r2SCAN, for the best-conducting or the mean polarisation run on NaK3B3N3 (P3) finished: interband onset energy (interband ε₂ = 1, best-conducting or average polarisation) = 5.38 eV, lowest plasmon energy for the electric field along the most conductive direction or averaged over directions = 3.00 eV
r2SCAN+rVV10, for the best-conducting or the mean polarisation run on CsTlI3 (Cm) finished: interband onset energy (interband ε₂ = 1, best-conducting or average polarisation) = 4.10 eV, lowest plasmon energy for the electric field along the most conductive direction or averaged over directions = 2.60 eV
r2SCAN+rVV10, for the best-conducting or the mean polarisation run on Y3GeC (Pm-3m) finished: interband onset energy (interband ε₂ = 1, best-conducting or average polarisation) = 0.54 eV, lowest plasmon energy for the electric field along the most conductive direction or averaged over directions = 10.56 eV
r2SCAN+rVV10, for the best-conducting or the mean polarisation run on Sc2SnC (P63/mmc) finished: interband onset energy (interband ε₂ = 1, best-conducting or average polarisation) = 0.57 eV, lowest plasmon energy for the electric field along the most conductive direction or averaged over directions = 14.00 eV
r2SCAN+rVV10, for the best-conducting or the mean polarisation run on Ta2Si2N5 (P-6m2) finished: interband onset energy (interband ε₂ = 1, best-conducting or average polarisation) = 2.07 eV, lowest plasmon energy for the electric field along the most conductive direction or averaged over directions = 0.91 eV
r2SCAN+rVV10, for the best-conducting or the mean polarisation run on SnLu2C MAX phase finished: interband onset energy (interband ε₂ = 1, best-conducting or average polarisation) = 0.86 eV, lowest plasmon energy for the electric field along the most conductive direction or averaged over directions = 15.50 eV
r2SCAN, for the best-conducting or the mean polarisation run on SrCaN (R3m) finished: interband onset energy (interband ε₂ = 1, best-conducting or average polarisation) = 1.69 eV, lowest plasmon energy for the electric field along the most conductive direction or averaged over directions = 1.33 eV
r2SCAN, for the best-conducting or the mean polarisation run on SrGaGe (P-6m2) finished: interband onset energy (interband ε₂ = 1, best-conducting or average polarisation) = 0.33 eV, lowest plasmon energy for the electric field along the most conductive direction or averaged over directions = 12.72 eV
r2SCAN, for the best-conducting or the mean polarisation run on thallium promethium iodide (TlPm2I2) (R-3m) finished: interband onset energy (interband ε₂ = 1, best-conducting or average polarisation) = 0.51 eV
r2SCAN+rVV10, for the best-conducting or the mean polarisation run on PbHf2N3 (R-3m) finished: interband onset energy (interband ε₂ = 1, best-conducting or average polarisation) = 0.46 eV, lowest plasmon energy for the electric field along the most conductive direction or averaged over directions = 15.37 eV
r2SCAN+rVV10, for the best-conducting or the mean polarisation run on K2IrSe6 (R-3) finished: interband onset energy (interband ε₂ = 1, best-conducting or average polarisation) = 0.31 eV
r2SCAN, for the best-conducting or the mean polarisation run on L12 Pt3Zr finished: interband onset energy (interband ε₂ = 1, best-conducting or average polarisation) = 0.63 eV
r2SCAN+rVV10, for the best-conducting or the mean polarisation run on yttrium gallium iodide (YGaI) (P-3m1) finished: interband onset energy (interband ε₂ = 1, best-conducting or average polarisation) = 0.61 eV
r2SCAN, for the best-conducting or the mean polarisation run on AlB2-type lutetium diboride finished: interband onset energy (interband ε₂ = 1, best-conducting or average polarisation) = 1.27 eV, lowest plasmon energy for the electric field along the most conductive direction or averaged over directions = 19.54 eV
r2SCAN+rVV10, for the best-conducting or the mean polarisation run on NaTa3S6 (R32) finished: interband onset energy (interband ε₂ = 1, best-conducting or average polarisation) = 2.35 eV, lowest plasmon energy for the electric field along the most conductive direction or averaged over directions = 1.12 eV
r2SCAN+rVV10, for the best-conducting or the mean polarisation run on potassium hafnium sulfide (KHfS2) (R-3m) finished: interband onset energy (interband ε₂ = 1, best-conducting or average polarisation) = 2.77 eV, lowest plasmon energy for the electric field along the most conductive direction or averaged over directions = 1.91 eV
r2SCAN+rVV10, for the best-conducting or the mean polarisation run on calcium scandium tantalum nitride (CaScTaN3) (P3m1) finished: interband onset energy (interband ε₂ = 1, best-conducting or average polarisation) = 1.22 eV, lowest plasmon energy for the electric field along the most conductive direction or averaged over directions = 1.37 eV
r2SCAN+rVV10, for the best-conducting or the mean polarisation run on YCCl (C2/m) finished: interband onset energy (interband ε₂ = 1, best-conducting or average polarisation) = 1.95 eV, lowest plasmon energy for the electric field along the most conductive direction or averaged over directions = 1.28 eV
r2SCAN+rVV10, for the best-conducting or the mean polarisation run on calcium platinum phosphide (CaPtP) (P-6m2) finished: interband onset energy (interband ε₂ = 1, best-conducting or average polarisation) = 0.93 eV, lowest plasmon energy for the electric field along the most conductive direction or averaged over directions = 14.71 eV
r2SCAN, for the best-conducting or the mean polarisation run on calcium lutetium carbide (CaLuC4) (I41/amd) finished: interband onset energy (interband ε₂ = 1, best-conducting or average polarisation) = 0.54 eV, lowest plasmon energy for the electric field along the most conductive direction or averaged over directions = 2.24 eV
r2SCAN, for the best-conducting or the mean polarisation run on lithium nitride (LiN) (Immm) finished: interband onset energy (interband ε₂ = 1, best-conducting or average polarisation) = 0.55 eV, lowest plasmon energy for the electric field along the most conductive direction or averaged over directions = 4.15 eV
r2SCAN, for the best-conducting or the mean polarisation run on potassium niobium oxide (K2Nb2O5) (P4/mmm) finished: interband onset energy (interband ε₂ = 1, best-conducting or average polarisation) = 3.86 eV, lowest plasmon energy for the electric field along the most conductive direction or averaged over directions = 2.67 eV
r2SCAN+rVV10, for the best-conducting or the mean polarisation run on calcium aluminum tantalum nitride (CaAl2TaN4) (P-3m1) finished: interband onset energy (interband ε₂ = 1, best-conducting or average polarisation) = 0.41 eV, lowest plasmon energy for the electric field along the most conductive direction or averaged over directions = 1.77 eV
r2SCAN+rVV10, for the best-conducting or the mean polarisation run on Na3O (P-3m1) finished: interband onset energy (interband ε₂ = 1, best-conducting or average polarisation) = 1.42 eV, lowest plasmon energy for the electric field along the most conductive direction or averaged over directions = 1.48 eV